DFT results

1. NbCu3Bi10 (space group I4/m): r²SCAN+U calculated energy band gap 0.00 eV
2. Cr$_{16}$AuBi$_3$Ag$_3$NaO$_{56}$ (space group I4, #79): G0W0 with spin-orbit coupling calculated energy band gap 2.08 eV
3. (01-1) Cu$_2$Se$_3$O$_{10}$ surface (space group P1, #1): r²SCAN+U+rVV10 (remark: may be polar) γ$_{surf}$ 0.27 J m⁻²
4. GaAs3O9 (space group P21/c), (11-2) surface: r2SCAN meta-GGA γ$_{surf}$ 0.75 J m⁻²
5. L21 SnTiPd$_2$: r2SCAN meta-GGA cell volume per atom 16.5 A^3/atom
6. CuGeSiP$_3$ (space group Cm, #8): r2SCAN meta-GGA bulk elastic modulus 98 GPa
7. InFeTeO$_6$ (space group P321, #150): HSE06 hybrid DFT calculated minimum direct band gap 3.73 eV
8. Ta36AuSi17C18 (space group R3m): r2SCAN meta-GGA mass density 12.39 g cm⁻³, energy relative to the most stable decomposition products 82 meV/atom, energy of cohesion 7.59 eV per atom, N(E$_F$) 0.30 per eV per atom
9. Ag$_3$Pd$_{12}$CsS$_2$ (space group P-3, #147): r2SCAN meta-GGA mass density 8.82 g cm⁻³, energy of cohesion 3.76 eV per atom, N(E$_F$) 0.781 per eV per atom
10. (111) CdNiLa$_4$ surface (space group F-43m, #216), another termination, nonmagnetic calculation: r2SCAN meta-GGA γ$_{surf}$ 0.93 J m⁻²
11. In$_2$Pt$_5$Hf (space group I4/mmm, #139): r2SCAN meta-GGA cell volume per atom 16.8 A^3/atom
12. Rb2Pb2Ti2O7 (space group P-3m1): r2SCAN meta-GGA magnetization M 0.00 μB/atom
13. (10-10) Na$_3$Ga$_3$TeO$_{14}$As$_2$ surface (space group P321, #150): DFT (PBEsol) γ$_{surf}$ 0.68 J m⁻²
14. Ga$_2$BaTe$_4$ (space group P422, #89): r²SCAN+rVV10 mass density 5.36 g cm⁻³, energy relative to the most stable decomposition products -46 meV/atom, energy of cohesion 3.54 eV per atom
15. VCuK$_2$Te$_4$ (space group Fddd, #70): r²SCAN+rVV10 cell volume per atom 32.5 A^3/atom
16. Sn$_2$Li$_2$Te$_3$ (space group R-3m, #166), hydrogen at an interstitial site: r²SCAN, against HSE06's band edges donor depth below E$_c$ 0.63 eV, acceptor energy level E$_A$ measured from the top of the valence band 0.40 eV, min(E$_T$ − E$_V$, E$_C$ − E$_T$) for the deepest defect level 0.40 eV, defect formation energy of the +1 hydrogen interstitial at the valence band edge with respect to gaseous H$_2$ 1.45 eV
17. V$_2$Cr$_2$In$_3$KCl$_{12}$ (space group C2, #5): HSE06 hybrid DFT calculated minimum direct band gap 2.75 eV, calculated energy gap including spin-orbit interaction 2.65 eV
18. (0001) Sc$_2$Si$_9$C$_9$O$_4$ surface (space group P3m1, #156): r²SCAN+rVV10 semi-local DFT ionization potential (IP) 6.34 eV, electron affinity (semilocal DFT) 5.37 eV
19. RuIr3Sn8 (space group Pm-3m), (111) surface: the study of adsorption in HSE06+D4 (starting from r²SCAN's structures) adsorption energy of carbon from HSE06 with the D4 dispersion correction 3.68 eV, ΔE$_{ads}$(CH$_3$) at the HSE06-D4 level 0.72 eV, HSE06+D4 adsorption energy difference ΔE_C* − ΔE_CH$_3$* 2.96 eV
20. (010) ordered Mg$_{0.75}$Zn$_{0.25}$O surface (space group Pmn2$_1$, #31): the study of adsorption in HSE06 (starting from r²SCAN's structures) E$_{ads}$(H) from HSE06 0.29 eV
21. HgMnTe3O12 (space group P2): r2SCAN meta-GGA modulus of rigidity (G) 25 GPa, modulus of elasticity in tension 67 GPa
22. Li$_2$IrO$_3$ (lithium iridate) (space group P-1, #2), (001) facet: the study of adsorption in HSE06+D4 (starting from r²SCAN's structures) ΔE$_{ads}$(CO) at the HSE06-D4 level -1.37 eV
23. Al$_5$Ag$_3$S$_9$ (space group P1, #1): r²SCAN+rVV10 formation energy from the elements -0.95 eV per atom
24. (310) β-boron oxide surface (space group Cmc2$_1$, #36): r2SCAN meta-GGA γ$_{surf}$ 0.82 J m⁻² [experiment: B2O3 (phase not stated): mean surface energy = 0.096 J/m² (solid)]